When interstitial Fe in 4H-SiC (P63mc) (4H polytype, charge -2, no free-carrier scattering, 1e20 defects/cm³) is calculated with r2SCAN + T-matrix and Boltzmann transport (remark: this method missed its lab check on dopants that give free carriers; the defect's scattering is probably a little low), the mean phonon-defect scattering rate from the force-constant change alone (2 THz) is 0.10 ns⁻¹, the mean phonon-defect scattering rate from the force-constant change alone (3 THz) is 0.51 ns⁻¹, the mean phonon-defect scattering rate from the force-constant change alone (4 THz) is 1.6 ns⁻¹, the mean phonon-defect scattering rate from the force-constant change alone (6 THz) is 7.6 ns⁻¹, the mean phonon-defect scattering rate from the force-constant change alone (8 THz) is 52 ns⁻¹ and the mean phonon-defect scattering rate from the force-constant change alone (12 THz) is 77 ns⁻¹.